Calculated properties

- L10 FePt (P4/mmm), (110) surface, 7.6 Å film: LDA (VWN) average DOS within approximately ±0.2 eV of the Fermi level 1.149 states/eV per atom, highest spin magnetic moment among all atomic sites 3.023 μB
- TiTa3NbC5 (Imm2), (010) surface, 4.4 Å film: LDA (remark: doubtful) average DOS within approximately ±0.2 eV of the Fermi level 0.384 states/eV per atom
- WMo3N2 (Imm2), (100) surface, 6.3 Å film: PBE average DOS within approximately ±0.2 eV of the Fermi level 0.653 states/eV per atom
- hexagonal close-packed Mg: LDA (VWN) average DOS within approximately ±0.2 eV of the Fermi level 0.432 states/eV per atom
- PdSe2 (Pa-3), (100) surface plane, 12.4 Å thick film: r2SCAN average DOS within approximately ±0.2 eV of the Fermi level 0.422 states/eV per atom
- Ge3C (P63mc), (10-10) surface, 6.2 Å film: PBEsol average DOS within approximately ±0.2 eV of the Fermi level 0.471 states/eV per atom
- WMoSb2 (P-6m2): PBE average DOS within approximately ±0.2 eV of the Fermi level 0.515 states/eV per atom, Fermi velocity averaged over the Fermi surface 4.985 10⁵ m/s, Voigt–Reuss–Hill shear modulus 72.87 GPa, E_VRH 187.5 GPa, elastic modulus C11 190.8 GPa, elastic modulus C12 86.53 GPa
- AgNi (R-3m), (10-10) surface plane, 6.2 Å thick film: LDA (remark: doubtful) average DOS within approximately ±0.2 eV of the Fermi level 1.378 states/eV per atom
- hcp Ag (P63/mmc), (0001) surface, 9.5 Å film: LDA average DOS within approximately ±0.2 eV of the Fermi level 0.307 states/eV per atom
- ThCr2Si2-type SrCo2P2 (I4/mmm): LDA average DOS within approximately ±0.2 eV of the Fermi level 0.807 states/eV per atom, spin polarisation in the vicinity of the Fermi level 20.55 %, highest spin magnetic moment among all atomic sites 0.266 μB
- Hf3S2Se2Te2 (C2/m), isolated sheet, 2 layers thick: vdW-DF2 average DOS within approximately ±0.2 eV of the Fermi level 0.172 states/eV per atom
- InAg3 (P-3m1), (10-10) surface plane, 7.8 Å thick film: r2SCAN average DOS within approximately ±0.2 eV of the Fermi level 0.319 states/eV per atom
- ZrV2N3 (P-3m1): PBEsol average DOS within approximately ±0.2 eV of the Fermi level 0.683 states/eV per atom
- YGa3 (P63/mmc), (0001) surface, 9.0 Å film: PBE (remark: doubtful) average DOS within approximately ±0.2 eV of the Fermi level 0.698 states/eV per atom
- AuPd (P2/m), (001) surface plane, 4.6 Å thick film: PBE average DOS within approximately ±0.2 eV of the Fermi level 0.799 states/eV per atom
- GaNi2Sb (Pmn21), (100) surface plane, 3.7 Å thick film: PBEsol average DOS within approximately ±0.2 eV of the Fermi level 0.802 states/eV per atom
- AlTiN2 (P3m1): LDA average DOS within approximately ±0.2 eV of the Fermi level 0.581 states/eV per atom, Fermi velocity averaged over the Fermi surface 1.848 10⁵ m/s
- GeSb2Se4 (R-3m), (10-11) surface plane, 3.5 Å thick film: r2SCAN average DOS within approximately ±0.2 eV of the Fermi level 0.359 states/eV per atom
- Al2RhCo (P4/mmm), (110) surface plane, 8.3 Å thick film: r²SCAN+rVV10 average DOS within approximately ±0.2 eV of the Fermi level 0.327 states/eV per atom, spin polarisation in the vicinity of the Fermi level -23.26 %, highest spin magnetic moment among all atomic sites 1.149 μB
- ordered W0.5Mo0.5 (Cmmm): LDA average DOS within approximately ±0.2 eV of the Fermi level 0.548 states/eV per atom, Fermi velocity averaged over the Fermi surface 7.727 10⁵ m/s
- φ-In2Ag, (101) surface plane, 6.7 Å thick film: PW91 average DOS within approximately ±0.2 eV of the Fermi level 0.509 states/eV per atom
- WNb (P21/m), (001) surface plane, 15.9 Å thick film: PBE average DOS within approximately ±0.2 eV of the Fermi level 0.800 states/eV per atom
- hexagonal MoP, (11-20) surface plane, 9.6 Å thick film: PBEsol average DOS within approximately ±0.2 eV of the Fermi level 0.896 states/eV per atom
- hexagonal close-packed Pd: revPBE average DOS within approximately ±0.2 eV of the Fermi level 2.284 states/eV per atom, Fermi velocity averaged over the Fermi surface 2.322 10⁵ m/s